[ωB97M-V/SMD//B3LYP-D4] In–Sb bond oxidation in InCl2(H2O)-SbH2 (InSb cluster model) by aqueous Br2, multistep oxidation in 1 M etchant with 3 extra explicit solvent waters (remark: this method missed its lab check; rough, as its top isn't a saddle; the metal has fewer neighbors than in many solids, so may react far more easily than its film; the metal may hold too few waters; ωB97M-V's barriers on metals are below measured ones): Gibbs energy barrier at 25 °C (largest rise from the reactants or any minimum reached first) = 18.8 kJ/mol, log10 of the Eyring rate per bond in s⁻¹ (25 °C, 1 mol/L of etchant) = 9.5
[LC-ωPBE-D3(BJ)/SMD//B3LYP-D4] Ge–Si bond oxidation in Ge(SiH3)2(OH)-SiH3 (SiGe cluster model) by aqueous H2SO5, microsolvated by 3 additional waters, 1 M etchant with its components preassociated, oxidation in a single step (remark: this method missed its lab check; ωB97M-V's barriers for Ge and SiGe are far above those from measured etch rates): Gibbs energy barrier at 25 °C (largest rise from the reactants or any minimum reached first) = 93.5 kJ/mol, log10 of the Eyring rate per bond in s⁻¹ (25 °C, 1 mol/L of preassociated etchant) = -3.6
[DLPNO-CCSD(T)/CBS//B3LYP-D4 plus ωB97M-V/SMD solvation] peracetic acid oxidation of the Si-H bond of SiH2(OH)-H in water, multistep oxidation in 1 M etchant with 3 extra explicit solvent waters (remark: this method missed its lab check): Gibbs energy barrier at 25 °C (largest rise from the reactants or any minimum reached first) = 93.0 kJ/mol, log10 of the Eyring rate per bond in s⁻¹ (25 °C, 1 mol/L of etchant) = -3.5
[r²SCAN-D4/SMD//B3LYP-D4] Si–N bond cleavage in Si(OH)3-NHSiH3 (silicon nitride cluster model) via acid hydrolysis with aqueous H3O⁺, 4 additional explicit water molecules, 1 M etchant, associative mechanism (remark: this method missed its lab check; ωB97M-V's Si-N barriers are far below those from measured etch rates): Gibbs energy barrier at 25 °C (largest rise from the reactants or any minimum reached first) = 32.3 kJ/mol, log10 of the Eyring rate per bond in s⁻¹ (25 °C, 1 mol/L of etchant) = 7.1
[ωB97M-V/C-PCM//B3LYP-D4] attack of aqueous F⁻, accompanied by NH4⁺, that breaks the Si–Si bond of the Si cluster model Si(SiH3)3-SiH3, 3 additional explicit water molecules, 1 M preassociated etchant, direct pathway without adduct formation (remark: this method missed its lab check): Gibbs energy barrier at 25 °C (largest rise from the reactants or any minimum reached first) = 135.1 kJ/mol, log10 of the Eyring rate per bond in s⁻¹ (25 °C, 1 mol/L of preassociated etchant) = -10.9
[DLPNO-CCSD(T)/CBS//B3LYP-D4 plus ωB97M-V/SMD solvation] the aqueous cleavage of the Si-Si bond of SiF3-SiH2SiH3 (a cluster model of silicon) by water, 3 further explicit waters, in pure water, associative path (remark: this method missed its lab check): Gibbs energy barrier at 25 °C (largest rise from the reactants or any minimum reached first) = 101.1 kJ/mol, log10 of the Eyring rate per bond in s⁻¹ (25 °C, in pure water) = -4.9
[ωB97M-V/SMD//B3LYP-D4] aqueous TaO(OH)2-OTaO(OH)2 + OH⁻ reaction (Ta–O cleavage, Ta2O5 cluster model), 6 additional explicit water molecules, 1 M etchant, hydrolysis (remark: this method missed its lab check; the metal has fewer neighbors than in many solids, so may react far more easily than its film; the metal may hold too few waters; ωB97M-V's barriers on metals are below measured ones; forms with a further bridge, which can be much lower, were left out): Gibbs energy barrier at 25 °C (largest rise from the reactants or any minimum reached first) = 58.5 kJ/mol, log10 of the Eyring rate per bond in s⁻¹ (25 °C, 1 mol/L of etchant) = 2.5
[ωB97M-V/SMD//B3LYP-D4] cleavage of the Si–C bond in Si(OH)3-CH3, a molecular model of low-k organosilicate glass, by the F⁻ ion in water, 6 additional explicit water molecules, 1 M etchant, associative mechanism (remark: this method missed its lab check): Gibbs energy barrier at 25 °C (largest rise from the reactants or any minimum reached first) = 153.3 kJ/mol, log10 of the Eyring rate per bond in s⁻¹ (25 °C, 1 mol/L of etchant) = -14.1, log10 of the second-order Eyring rate constant per bond in L mol⁻¹ s⁻¹ (25 °C, dilute limit) = -14.1
[LC-ωPBE-D3(BJ)/SMD//B3LYP-D4] reaction of HCl with Ga(OH)2(H2O)–AsH2 (model compound for GaAs) that cleaves the Ga–As linkage in aqueous solution, 3 more waters included explicitly, 1 mol dm⁻³ etchant with its components already associated, metal first takes up the new ligand (remark: this method missed its lab check; the metal has fewer neighbors than in many solids, so may react far more easily than its film; the metal may hold too few waters; ωB97M-V's barriers on metals are below measured ones): Gibbs energy barrier at 25 °C (largest rise from the reactants or any minimum reached first) = 68.0 kJ/mol, log10 of the Eyring rate per bond in s⁻¹ (25 °C, 1 mol/L of preassociated etchant) = 0.9
[DLPNO-CCSD(T)/CBS//B3LYP-D4 plus ωB97M-V/SMD solvation] the aqueous oxidation of the In-P bond of In(OH)2(H2O)-PH2 (a cluster model of InP) by H2O2, 1 further explicit water, etchant at 1 mol/L, multistep oxidation (remark: this method missed its lab check; the metal has fewer neighbors than in many solids, so may react far more easily than its film; the metal may hold too few waters; ωB97M-V's barriers on metals are below measured ones): Gibbs energy barrier at 25 °C (largest rise from the reactants or any minimum reached first) = 99.5 kJ/mol, log10 of the Eyring rate per bond in s⁻¹ (25 °C, 1 mol/L of etchant) = -4.6
[PBE0-D3(BJ)/SMD//B3LYP-D4] the aqueous oxidation of the Ge-H bond of GeH(GeH3)2-H (a cluster model of germanium) by Cl2, 3 further explicit waters, etchant at 1 mol/L, one-step oxidation (remark: this method missed its lab check; rough, as its top isn't a saddle; ωB97M-V's barriers for Ge and SiGe are far above those from measured etch rates): Gibbs energy barrier at 25 °C (largest rise from the reactants or any minimum reached first) = 24.2 kJ/mol, log10 of the Eyring rate per bond in s⁻¹ (25 °C, 1 mol/L of etchant) = 8.6
[LC-ωPBE-D3(BJ)/SMD//B3LYP-D4] the aqueous cleavage of the In-N bond of In(NH2)2(NH3)-NHIn(NH2)2(NH3) (a cluster model of InN) by H2O2 (keeping its O-O bond), 3 further explicit waters, etchant at 1 mol/L, a path on which the metal first binds the new group (remark: this method missed its lab check; the metal has fewer neighbors than in many solids, so may react far more easily than its film; the metal may hold too few waters; ωB97M-V's barriers on metals are below measured ones; forms with a further bridge, which can be much lower, were left out): Gibbs energy barrier at 25 °C (largest rise from the reactants or any minimum reached first) = 46.3 kJ/mol, log10 of the Eyring rate per bond in s⁻¹ (25 °C, 1 mol/L of etchant) = 4.7